With PBEsol on rescaled r2SCAN geometries (VASP), we obtain for Sb on Ga's site at the coherent twin boundary on (111) in gallium phosphide (#216) (rotational twin, 0 charge state, energy at its bulk site set to zero) (remark: not checked against measurements) a site energy (1.2 Å from the fault's middle towards the anion face, in hexagonal stacking) of -0.062 eV and a site energy (2.0 Å from the fault's middle towards the cation face, in cubic stacking) of -0.204 eV.
Calculations on gaseous GeMe3(NSi2H6) (name: (disilylamino)trimethylgermane) with G0W0@ωB97X-D3(BJ)//ωB97X-D3(BJ) (remark: not checked against measurements) yield a binding energy of occupied level 15 (counted from the highest, with levels of like energy grouped) of 22.2 eV, a binding energy of occupied level 16 (counted from the highest, with levels of like energy grouped) of 23.0 eV and a binding energy of occupied level 17 (counted from the highest, with levels of like energy grouped) of 25.5 eV.
Calculations on cleavage on the (210) plane of zirconium carbide (#225) (interlayer spacing 1.05 Å at the cut, mixed Zr/C termination on both faces) with r2SCAN yield a traction (at a rigid opening of 0.15 Å) of 19.9 GPa, a traction (at a rigid opening of 0.3 Å) of 30.8 GPa, a traction (at a rigid opening of 0.45 Å) of 35.9 GPa, a traction (at a rigid opening of 0.6 Å) of 37.2 GPa, a traction (at a rigid opening of 0.8 Å) of 35.5 GPa and a traction (at a rigid opening of 1.05 Å) of 30.7 GPa.
Calculations on interstitial O near the interface of orthorhombic Hf0.5Zr0.5O2(100) on amorphous SiO2 (3.0 Å into the orthorhombic Hf0.5Zr0.5O2 from interface 2, bonded to 1 Hf + 2 Zr at charge +1, bonded to 1 Hf + 2 Zr at charge -2) with HSE06 (remark: one site in one model; a metastable level; the defect moves or rebonds away from this site; its depth differs with its charge; this method missed its lab check) yield a transition level above valence band of amorphous SiO2 (-1/-2) of 2.15 eV and a transition level below conduction band of amorphous SiO2 (-1/-2) of 5.32 eV.
Calculations on the reaction CBr4(g) → CBr3* + Br* (dissociative adsorption; CBr3 goes to the P atom and Br to the In atom) at two bonded surface atoms (bare In and bare P) on bare InP(110) surface (surface supercell of 1.47 nm²) with r2SCAN+rVV10 yield a zero-point correction to the adsorption energy before reaction of 0.00 eV and a zero-point correction to the reaction energy (from the separated reactants to the product) of 0.01 eV.
Calculations on boundary diffusion of the substitutional-In/Ni-site-vacancy pair along the Σ3 (112) symmetric tilt boundary with [1-10] tilt axis in CsCl-type NiAl with RPBE (remark: not checked against measurements; a path might leave an antisite behind; a lower path may exist) yield a migration barrier (along [1-10]) of 2.28 eV, a migration barrier (along [11-1]) of 2.98 eV, a migration barrier in the easiest direction minus the bulk's of -0.07 eV and a migration barrier in the easiest direction minus the bulk's, plus the segregation energy of -1.15 eV.
Calculations on an O atom (neighbours Zn at 1.90 Å (which has 4 O), In at 2.04 Å (6 O), In at 2.08 Å (5 O)) in In-Ga-Zn oxide (amorphous, 2:1:2 metal atomic ratio) (sample 5, generated by quenching, no defect introduced, smeared by 1 eV, energy axis anchored to the peak position measured for ZnO) with r2SCAN with a full core hole (remark: not checked against measurements; a learned potential made the glass) yield a peak cross-section of the O K-edge absorption (1st of 3 peaks) of 0.95 Mb, a peak cross-section of the O K-edge absorption (2nd of 3 peaks) of 0.84 Mb and a peak cross-section of the O K-edge absorption (3rd of 3 peaks) of 0.63 Mb.
With CCSD(T)//ωB97X-D3(BJ), we obtain for the gas-phase dissociative ionization e⁻ + Ge(allyl)Me3 → GeMe3⁺ + allyl + 2 e⁻ (remark: not checked against measurements) a thermochemical threshold energy at 0 K of 9.21 eV.
Calculations on Cu on Zn's site at the Se core of the 30° Shockley partial in zinc selenide (#216) (Burgers vector 1/6⟨112⟩, line direction ⟨110⟩, glide plane (111), lowest-energy core found, one defect per 16.0 Å of line) with r2SCAN (remark: this method missed its lab check in Si; only the best place tried, as it's hardly bound or is repelled; the core shifts or is rebuilt, so it depends on the defects' spacing; includes the potential of a charged line, which depends on the cell) yield a binding energy to the dislocation (positive if they attract, Fermi level at mid-gap, charge +1 at the core and -1 in the bulk) of -0.13 eV.
With r2SCAN, we obtain for diffusion of the interstitial C along the coincidence interface of Si-terminated CoSi2(111) with N-terminated WC-type TaN(0001) (periodic interface cell with 7:12 surface cells, 10.9° between the lattices, TaN strain -2.2% × -2.2%) (remark: this method missed its lab check; an idealized interface; the defect's lowest form includes an antisite, and might come apart; some host atoms leave their sites in the lowest form; a lower structure may exist; the clean interface may be only metastable) a migration barrier in the easiest direction minus the bulk's of 1.71 eV and a migration barrier in the easiest direction minus the bulk's, plus the segregation energy of -0.74 eV.
With rev-vdW-DF2//r2SCAN+rVV10, we obtain for the reaction GeH3* + H* → GeH2* + H2(g) (elimination from an adsorbed fragment; the group's H leaves with the other site's H) at two bonded surface atoms (Ge-GeH3 and Ge-H) on Ge(110) surface with its remaining dangling bonds terminated by H (surface supercell of 1.36 nm²) (remark: not checked against measurements) an activation barrier of 1.54 eV.
With HSE06 on r2SCAN geometries, we obtain for a Ga atom (bonded to 4 O at 1.84 to 1.91 Å) in amorphous In-Ga-Zn oxide (In:Ga:Zn = 3:2:1) (defect-free, quenched sample 6) (remark: such values missed their lab check; a learned potential made the glass) a quadrupole coupling C_Q of ⁷¹Ga of 19.7 MHz.
With LAK on r2SCAN geometries, we obtain for an O atom (bonded to 1 In, 1 Ga and 2 Zn; 3.04 Å from the defect) at an O vacancy with one H 3.6 Å away (charge -1; as H on metal; the missing O was bonded to 1 In, 2 Ga and 1 Zn; the metals nearest to the vacant site are Ga at 1.3 Å, In at 1.7 Å, Zn at 2.7 Å, Ga at 3.1 Å and Zn at 3.3 Å) in In-Ga-Zn oxide (amorphous, 2:1:3 metal atomic ratio) (remark: such values missed their lab check; a learned potential made the glass; metals trap two of the electrons, and in HSE06 such forms are almost never as stable as charge +1; the sign means little, as η is near 1) a quadrupole coupling C_Q of ¹⁷O of -2.68 MHz.
Calculations on scission of the In-O bond of In(OH)2(H2O)-OGa(OH)2(H2O) by H3PO4 in aqueous medium, with In(OH)2(H2O)-OGa(OH)2(H2O) a cluster model of an oxide of In, Ga, Zn or Sn such as IGZO or ITO (pathway with the entering group first bound to the metal, at 1 M etchant with 3 more explicit waters) with ωB97M-V/SMD//B3LYP-D4 (remark: this method missed its lab check; includes the metal's uptake of water; the metal may hold too few waters; forms with a further bridge, which can be much lower, were left out) yield a Gibbs energy of the first transition state relative to the separated reactants (In-O forms, 25 °C) of -58.6 kJ/mol, a Gibbs energy of the intermediate relative to the separated reactants (with the bond whole and a new group other than water on the metal, 25 °C) of -104.2 kJ/mol, a Gibbs energy of the second transition state relative to the separated reactants (In-O breaks, 25 °C) of -60.6 kJ/mol and a Gibbs energy of the product complex relative to the separated reactants (25 °C) of -94.1 kJ/mol.
With rev-vdW-DF2//r2SCAN+rVV10, we obtain for AsH3/bixbyite-In2O3(111) (clean surface) (coverage 0.56 per nm², reacted: split into AsH2 (on O) and H (on O), 1 As-H bond opened) (remark: not checked against measurements; electrons probably enter the slab's conduction band, so it's sensitive to the cell and method; other products may be lower) a reactive adsorption energy from the gas (negative if exothermic) of -1.93 eV.
Calculations on P incorporated on the N sublattice next to S incorporated on the N sublattice (P_N–S_N) in gallium nitride (charge +1, C1 symmetry, local vibrational mode: the highest of 3, in a phonon gap) with PBEsol at r2SCAN's lattice (remark: its lab check passed, but had no case like this) yield a harmonic wavenumber of 484 cm-1.
With ωB97M-V//ωB97X-D3(BJ), we obtain for gaseous Mo(CH3)2Cl2 (remark: the singlet is spin-contaminated, so the true gap may be twice this) an energy of the singlet relative to the triplet of 38.7 kJ/mol.
Calculations on an interstitial Ga atom (Ga_i) in tantalum diboride (#191) with RPBE on r2SCAN geometries (remark: not checked against measurements; it pushes an atom of B off its site) yield a solution energy (against bulk Ga) of 8.29 eV.
With r2SCAN, we obtain for a near-interface V_O–F defect in the Al2O3/Al0.25Ga0.75N(0001) stack (1.1 Å into amorphous Al2O3 from interface 2 (N face, (000-1), of Al0.25Ga0.75N)) (remark: one site in one model; the defect moves or rebonds away from this site; not checked against measurements) a binding energy (positive if bound) relative to a free F atom (charge +1 before and after) of 7.24 eV, a binding energy (positive if bound) relative to a free F atom (Fermi level at mid-gap of Al0.25Ga0.75N) of 6.75 eV and a binding energy (positive if bound) relative to a free F atom (Fermi level at the CBM of Al0.25Ga0.75N) of 5.31 eV.
With HSE06, we obtain for W on Hf's site next to a vacancy of Hf in monoclinic HfO2 (P21/c) (net spin 2 μB at charge +2 and 1 μB at charge +1) (remark: the same atoms are lower as another defect; the pair isn't bound at some charges; from an extrapolated curve; such values missed their lab check) a relaxation energy (charge +2, from the geometry of charge +1) of 1.43 eV and a Huang Rhys factor (charge +2, from the geometry of charge +1) of 45.
Calculations on the reaction Al(CH3)3* → Al(CH3)2* + CH3* on Al/Sc-terminated Al3Sc(111) precovered with 2.5 (MeCp) per nm² (A = 2.03 nm²) with optB88-vdW//rev-vdW-DF2 (remark: this method puts whole depositions too far uphill; the surface itself rearranges; may include a further rebuilding of the surface) yield a reaction energy (each species adsorbed separately) of 0.04 eV.
Calculations on SiHCl2* → SiHCl* + Cl* on the Si/Ti-terminated C54-TiSi2(131) surface (lattice parameters a < b < c) with optB88-vdW//rev-vdW-DF2 (remark: not checked against measurements) yield a reaction energy (each species adsorbed separately) of -0.85 eV.
Calculations on gaseous IrCp(PH3) (name: (cyclopentadienyl)(phosphine)iridium) with G0W0@ωB97X-D3(BJ)//ωB97X-D3(BJ) (remark: not checked against measurements) yield a binding energy of occupied level 7 (counted from the highest, with levels of like energy grouped) of 8.6 eV, a binding energy of occupied level 8 (counted from the highest, with levels of like energy grouped) of 9.4 eV, a binding energy of occupied level 9 (counted from the highest, with levels of like energy grouped) of 9.6 eV, a binding energy of occupied level 10 (counted from the highest, with levels of like energy grouped) of 9.9 eV, a binding energy of occupied level 11 (counted from the highest, with levels of like energy grouped) of 10.4 eV and a binding energy of occupied level 12 (counted from the highest, with levels of like energy grouped) of 11.8 eV.
Calculations on a substitutional Er dopant (Er_Si) in silicon with r2SCAN with HSE06 band edges (remark: not converged with the cell's size; a charge may not be stable; unreliable, as a larger cell changes the relaxation energy greatly; this method missed its lab check on levels) yield a relaxation energy (hole capture at charge -1) of 0.23 eV.